crystal, case, method, remark, result
amorphous Ta2O5 surface bearing 4.7 OH groups per nm², "reaction MoCl5 → MoCl4* + Cl* at a full inhibitor layer of (dimethylamino)trimethylsilane (bound by SiMe3(NMe2) + H* → SiC3H9* + C2H7N; 3.9 per nm²), 1.27 nm² slab cell, gas phase at 10 Pa", transition-state theory on optB88-vdW//r2SCAN+rVV10, "not checked against measurements; from a constrained structure, not a true saddle; includes a rearrangement of the surface; one patch of a glass that a learned potential made; the final products' energy is unknown; the slab has a lower form; with estimated vibrations", "log10(r_net / s⁻¹) per site at 250 °C, competing reactions neglected -26.4; log10(r_net / s⁻¹) per site at 400 °C, competing reactions neglected -20.5; log10(r_net / s⁻¹) per site at 550 °C, competing reactions neglected -16.8"
amorphous Si3N4 with 4.3 NH2 and 4.3 NH per nm², "reaction Ru(PhEt)(Et-chd) → Ru(PhEt)* + Et-chd (Ru(PhEt)(Et-chd) = (1-ethyl-1,4-cyclohexadiene)(ethylbenzene)ruthenium) at a full inhibitor layer of acetic acid (bound by AcOH + NH2* → C2H3O2* + NH3; 4.3 per nm²), 1.16 nm² cell, gas at 10 Pa", transition-state theory on ωB97M-V//r2SCAN+rVV10, "not checked against measurements; a spectator ligand has slipped on or left its metal; crowded by its periodic images; from a constrained structure, not a true saddle; its edge-sharing tetrahedra may be unusually reactive; one patch of a glass that a learned potential made; the products lie above the transition state; the separated products may be too high; the slab has a lower form; with estimated vibrations", "log10(r_net / s⁻¹) per site at 150 °C, competing reactions neglected -18.8; log10(r_net / s⁻¹) per site at 250 °C, competing reactions neglected -15.1; log10(r_net / s⁻¹) per site at 350 °C, competing reactions neglected -12.5"
clean copper (111) surface, "reaction Ru(EtCp)2 → Ru(EtCp)* + EtCp* (Ru(EtCp)2 = bis(ethylcyclopentadienyl)ruthenium) at a full inhibitor layer of iodoethane (bound by EtI → C2H5* + I*; 2.7 per nm²), less one molecule per cell,, 1.48 nm² slab cell, gas phase at 10 Pa", transition-state theory on r2SCAN+rVV10, "not checked against measurements; an unconfirmed saddle; the inhibitors move aside, over an unknown barrier; with estimated vibrations", "log10(r_net / s⁻¹) per site at 150 °C, competing reactions neglected -15.8; log10(r_net / s⁻¹) per site at 250 °C, competing reactions neglected -12.9; log10(r_net / s⁻¹) per site at 350 °C, competing reactions neglected -11.0"
clean ruthenium (0001) surface, "reaction [C2H3O2]* + Ru(EtCp)(dmpd) → dmpd* + [C2H3O2]Ru(EtCp)* (Ru(EtCp)(dmpd) = (2,4-dimethylpentadienyl)(ethylcyclopentadienyl)ruthenium) at a full inhibitor layer of acetic acid (bound by AcOH → C2H3O2* + ½ H2; 7.6 per nm²), 1.57 nm² slab cell, gas phase at 10 Pa", transition-state theory on optB88-vdW//r2SCAN+rVV10, "not checked against measurements; a surface atom is drawn up, over an unknown barrier; from a constrained structure, not a true saddle; its electronic state is in doubt; the final products' energy is unknown; with estimated vibrations", "log10(r_net / s⁻¹) per site at 150 °C, competing reactions neglected -88.5; log10(r_net / s⁻¹) per site at 250 °C, competing reactions neglected -71.8; log10(r_net / s⁻¹) per site at 350 °C, competing reactions neglected -60.4"
amorphous SiO2 with 4.1 OH per nm², "reaction O-[C6H15Si]* + MoCl5 → O-MoCl4* + [C6H15Si]Cl at a full inhibitor layer of butyl(dimethylamino)dimethylsilane (bound by SiMe2(nBu)(NMe2) + H* → SiC6H15* + C2H7N; 2.1 per nm²), less one molecule per cell,, 1.45 nm² cell, gas at 10 Pa", transition-state theory on r2SCAN+rVV10, not checked against measurements; one patch of a glass that a learned potential made; the slab has a lower form; with estimated vibrations, "log10(r_net / s⁻¹) per site at 250 °C, competing reactions neglected -14.7; log10(r_net / s⁻¹) per site at 400 °C, competing reactions neglected -11.7; log10(r_net / s⁻¹) per site at 550 °C, competing reactions neglected -9.8"
bare W(110), "reaction imidazole → C3H3N2* + H* (by C-H scission), 1.13 nm² cell, gas at 10 Pa", transition-state theory on rev-vdW-DF2//r2SCAN+rVV10, this method missed its lab check on sticking probabilities; a lower path may exist; assumes that the H is carried off, "log10(r_net / s⁻¹) per site at 150 °C, competing reactions neglected 2.5; log10(r_net / s⁻¹) per site at 250 °C, competing reactions neglected 4.2; log10(r_net / s⁻¹) per site at 350 °C, competing reactions neglected 4.4; log10(r_net / s⁻¹) per site at 450 °C, competing reactions neglected 4.4"
amorphous Al2O3 surface bearing 7.2 OH groups per nm², "reaction Hf(NO3)4 → Hf(NO3)3* + NO3*, 1.11 nm² slab cell, gas phase at 10 Pa", transition-state theory on rev-vdW-DF2//r2SCAN+rVV10, "this method missed its lab check on sticking probabilities; a lower path may exist; includes a surface proton's move; one patch of a glass that a learned potential made; other bonds change too; the product can fall back, so it assumes a further step that takes 1 s; the slab has a lower form; with estimated vibrations", "log10(r_net / s⁻¹) per site at 150 °C, competing reactions neglected -7.5; log10(r_net / s⁻¹) per site at 250 °C, competing reactions neglected -5.8; log10(r_net / s⁻¹) per site at 350 °C, competing reactions neglected -6.0; log10(r_net / s⁻¹) per site at 450 °C, competing reactions neglected -7.4"
amorphous HfO2 with 6.7 OH per nm², "reaction BuPO3H2 → PC4H10O3* + H* (BuPO3H2 = butylphosphonic acid), 1.19 nm² cell, gas at 10 Pa", transition-state theory on r2SCAN+rVV10, "this method missed its lab check on sticking probabilities; no saddle was found; one patch of a glass that a learned potential made; the product can fall back, so it assumes a further step that takes 1 s", "log10(r_net / s⁻¹) per site at 150 °C, competing reactions neglected 4.3; log10(r_net / s⁻¹) per site at 250 °C, competing reactions neglected 4.3; log10(r_net / s⁻¹) per site at 350 °C, competing reactions neglected 1.7; log10(r_net / s⁻¹) per site at 450 °C, competing reactions neglected -1.0"
bare (100)-oriented Si surface reconstructed into a p(2×2) pattern of tilted dimers, "reaction PH3 → PH2* + H*, 1.18 nm² slab cell, gas phase at 10 Pa", transition-state theory on rev-vdW-DF2//r2SCAN+rVV10, "this method missed its lab check on sticking probabilities; a by-product's leaving isn't counted; a lower path may exist; the product can fall back, so it assumes a further step that takes 1 s", "log10(r_net / s⁻¹) per site at 150 °C, competing reactions neglected 4.6; log10(r_net / s⁻¹) per site at 250 °C, competing reactions neglected 4.6; log10(r_net / s⁻¹) per site at 350 °C, competing reactions neglected 2.9; log10(r_net / s⁻¹) per site at 450 °C, competing reactions neglected 0.9"
amorphous TiO2 with 4.1 OH per nm², "reaction BuPO3H2* → BuPO3H2 at a full inhibitor layer of butylphosphonic acid (bound by BuPO3H2 + OH* → PC4H10O3* + H2O; 3.4 per nm²), 1.46 nm² cell", transition-state theory on HSE06-D3(BJ)//r2SCAN+rVV10, "r2SCAN+rVV10 missed its lab check on layers' densities and losses; from a constrained structure, not a true saddle; one patch of a glass that a learned potential made; the loss may only thin the layer; with estimated vibrations", "log10(r_net / s⁻¹) per site at 150 °C, competing reactions neglected -12.3; log10(r_net / s⁻¹) per site at 250 °C, competing reactions neglected -5.9; log10(r_net / s⁻¹) per site at 350 °C, competing reactions neglected -1.6; log10(r_net / s⁻¹) per site at 450 °C, competing reactions neglected 1.5"
bare TiN(100), "reaction [C6H6N]* + WF6 → F* + [C6H6N]WF5 at a full inhibitor layer of aniline (bound by aniline → C6H6N* + ½ H2; 4.5 per nm²), 1.78 nm² cell, gas at 10 Pa", transition-state theory on optB88-vdW//r2SCAN+rVV10, "not checked against measurements; from a constrained structure, not a true saddle; in the adsorbed product the ligand only bridges to the surface; other bonds change too; the top may be a constrained point on the way into the layer; with estimated vibrations", "log10(r_net / s⁻¹) per site at 250 °C, competing reactions neglected -11.8; log10(r_net / s⁻¹) per site at 400 °C, competing reactions neglected -9.1; log10(r_net / s⁻¹) per site at 550 °C, competing reactions neglected -7.3"
clean molybdenum (110) surface, "reaction [C3H5O]* + MoCl5 → Cl* + [C3H5O]MoCl4* at a full inhibitor layer of acetone (bound by acetone → C3H5O* + ½ H2; 4.6 per nm²), 1.54 nm² slab cell, gas phase at 10 Pa", transition-state theory on rev-vdW-DF2//r2SCAN+rVV10, "not checked against measurements; each molecule is taken to wait as the bound ion; from a constrained structure, not a true saddle; the adsorbed precursor is ionized, so this holds only at about one per cell; the product can fall back, so it assumes a further step that takes 1 s; the top may be a constrained point on the way into the layer; with estimated vibrations", "log10(r_net / s⁻¹) per site at 250 °C, competing reactions neglected -2.1; log10(r_net / s⁻¹) per site at 400 °C, competing reactions neglected -4.6; log10(r_net / s⁻¹) per site at 550 °C, competing reactions neglected -6.3"
"Cu native-oxide surrogate, Cu2O(100) with 5.6 bridging OH per square nanometer", "reaction SiMe3(NMe2) → SiMe3* + NMe2* (with further changes of bonds; SiMe3(NMe2) = (dimethylamino)trimethylsilane), 1.43 nm² slab cell, gas phase at 10 Pa", transition-state theory on rev-vdW-DF2//r2SCAN+rVV10, this method missed its lab check on sticking probabilities; other bonds change too; with estimated vibrations, "log10(r_net / s⁻¹) per site at 150 °C, competing reactions neglected -11.7; log10(r_net / s⁻¹) per site at 250 °C, competing reactions neglected -9.8; log10(r_net / s⁻¹) per site at 350 °C, competing reactions neglected -8.5; log10(r_net / s⁻¹) per site at 450 °C, competing reactions neglected -7.7"